Compound & Space group & System & Method & Remark & Result \\
\hline
3C-SiC & F-43m & Mg on Si's site, charge -2, no free-carrier scattering, 1e20 defects/cm³ & PBEsol (partly with r2SCAN force constants) + T-matrix and Boltzmann transport & the same calculation in r2SCAN missed its lab check on dopants that give free carriers & mean inverse phonon lifetime at 2 THz from the defect mass difference alone 0.0014 ns⁻¹; mean inverse phonon lifetime at 3 THz from the defect mass difference alone 0.0075 ns⁻¹; mean inverse phonon lifetime at 4 THz from the defect mass difference alone 0.026 ns⁻¹; mean inverse phonon lifetime at 6 THz from the defect mass difference alone 0.18 ns⁻¹; mean inverse phonon lifetime at 8 THz from the defect mass difference alone 1.0 ns⁻¹; mean inverse phonon lifetime at 12 THz from the defect mass difference alone 4.1 ns⁻¹ \\
monoclinic Ga$_{2}$O$_{3}$ & - & zinc atom occupying a gallium lattice site (Zn$_{Ga}$), tetrahedrally coordinated Ga site, charge state -1, free-carrier scattering neglected, defect concentration 1 × 10²⁰ cm⁻³ & PBEsol (partly with r2SCAN force constants) + T-matrix and Boltzmann transport & the same calculation in r2SCAN missed its lab check on dopants that give free carriers; the longest shear waves are probably too slow & mean inverse phonon lifetime at 1 THz from the defect mass difference alone 0.00036 ns⁻¹ \\